Calculated properties

hydroxylated m-HfO2(001) slab with 7.6 bridge-bonded OH per nm² of surface, N atom (bonded to 2 C and Hf; one of 2 alike) of intact adsorbed Hf(NMe2)4, coverage = 0.95/nm2; r2SCAN ΔSCF on r2SCAN+rVV10 geometries (remark: not checked against measurements; at best metastable, as a reacted form is lower); N 1s XPS peak shift in binding energy, with N bonded to 2 C and one Hf in vapor-phase Hf(NMe2)4 set to zero -0.30 eV; initial-state component of the N 1s XPS chemical shift with respect to N bonded to 2 C and Hf in gaseous tetrakis(dimethylamido)hafnium 0.60 eV; screening contribution ΔE_scr to the N 1s XPS shift from N with 2 C and one Hf as nearest neighbours in Hf(NMe2)4 vapour -0.90 eV
adsorbate-free β-Si3N4(10-10), N atom (in C6H6N; bonded to H and C, and to Si of the surface) of reacted aniline (split into C6H6N (on Si) and H (on N)), coverage = 0.76/nm2; PBEsol ΔSCF on r2SCAN+rVV10 geometries (remark: not checked against measurements; other products may be lower); N 1s binding energy shift relative to N bonded to 2 H and C in gas-phase aniline -0.23 eV